First-principles data

CsInO2(11-20) surface (P63/mmc), t_film = 5.1 Å by LAK → electron affinity 1.9 eV
ordered WTe1.5S0.5 (Cm), freestanding sheet, 2-layer-thick film by HSE06@PBE (remark: doubtful) → electron affinity 3.4 eV
InGaSeTe (P3m1), freestanding sheet, 3-layer-thick film by LDA (remark: doubtful) → electron affinity 4.9 eV
B3PN2, freestanding sheet by GGA-PBE → electron affinity 2.7 eV